First-principles data

r2SCAN run on In_i near the amorphous SiO2/amorphous InGaZnO4 interface, model 2, 2.3 Å into the amorphous InGaZnO4 from interface 1, bonded to 4 O at charge +3 (remark: one site in one model; shallow levels aren't counted; includes a wider rearrangement of the stack; the defect moves or rebonds away from this site) finished: thermodynamically stable charge state for all Fermi levels in the gap of amorphous InGaZnO4 = 3 e
r2SCAN run on substitutional tungsten (W_Ga) with additional hydrogen near the a-HfO2/a-InGaZnO4 heterointerface, 6.1 Å into the amorphous InGaZnO4 from interface 1 (remark: one site in one model; shallow levels aren't counted; includes a wider rearrangement of the stack) finished: thermodynamically stable charge state for all Fermi levels in the gap of amorphous InGaZnO4 = 4 e